| Crystal | Symmetry | System | Method | Result |
|---|---|---|---|---|
| La3In2Si | #164 | - | HSE06 hybrid DFT | D(E) averaged from about 0.2 eV below to about 0.2 eV above E_F 0.369 states/eV per atom |
| TiSn2Se6 | #12 | -2% isotropic strain within the (001) plane | rVV10 | D(E) averaged from about 0.2 eV below to about 0.2 eV above E_F 0.374 states/eV per atom; E_strain 5.106 meV/atom; avg. in-plane stress (+ = tension) -1.575 GPa |
| In2NP | R3m | - | GGA-PBEsol | D(E) averaged from about 0.2 eV below to about 0.2 eV above E_F 0.089 states/eV per atom |
| Ca3InO | #221 | - | GGA-PBEsol | D(E) averaged from about 0.2 eV below to about 0.2 eV above E_F 0.719 states/eV per atom |
| RhPt3 | Pmmm | - | HSE06 hybrid DFT | D(E) averaged from about 0.2 eV below to about 0.2 eV above E_F 1.303 states/eV per atom; mean magnitude of the group velocity on the Fermi surface 3.853 10⁵ m/s |
| WTaMo4 | #65 | - | DFT-LDA | D(E) averaged from about 0.2 eV below to about 0.2 eV above E_F 0.483 states/eV per atom |
| Ba2N2Br | #15 | -1.6% uniaxial deformation along [100] | N12 | D(E) averaged from about 0.2 eV below to about 0.2 eV above E_F 0.483 states/eV per atom |
| AlAg2 | #139 | - | HISS | D(E) averaged from about 0.2 eV below to about 0.2 eV above E_F 0.181 states/eV per atom; mean magnitude of the group velocity on the Fermi surface 14.06 10⁵ m/s |
| Ni2CuIn | #123 | constrained to the Pd2CuIn lattice | HSE12s | D(E) averaged from about 0.2 eV below to about 0.2 eV above E_F 0.247 states/eV per atom; spin polarisation of the electronic states near the Fermi level -8.09 %; maximum local spin moment 1.016 μ_B |
| Ti2ZrNi | #123 | - | r2SCAN+rVV10 | D(E) averaged from about 0.2 eV below to about 0.2 eV above E_F 0.907 states/eV per atom; mean magnitude of the group velocity on the Fermi surface 2.817 10⁵ m/s |
| LaFe2Ge2 | #139 | - | GAM | D(E) averaged from about 0.2 eV below to about 0.2 eV above E_F 0.929 states/eV per atom |
| WAlO4 | #65 | +2% isotropic strain within the (001) plane | r2SCAN meta-GGA | D(E) averaged from about 0.2 eV below to about 0.2 eV above E_F 0.173 states/eV per atom; E_strain 12.90 meV/atom; avg. in-plane stress (+ = tension) 10.12 GPa |
| RuSi | #62 | constrained to the PtSi lattice | OFR2 | D(E) averaged from about 0.2 eV below to about 0.2 eV above E_F 0.914 states/eV per atom |
| MoRu3 | Pmmn | - | MS-PBEl | D(E) averaged from about 0.2 eV below to about 0.2 eV above E_F 0.948 states/eV per atom |
| Zr6WPt | I4/mmm | on the lattice of Nb6WPt | DFT-LDA | D(E) averaged from about 0.2 eV below to about 0.2 eV above E_F 1.089 states/eV per atom |
| Ti4TaCo3 | #123 | - | BLYP | D(E) averaged from about 0.2 eV below to about 0.2 eV above E_F 1.046 states/eV per atom |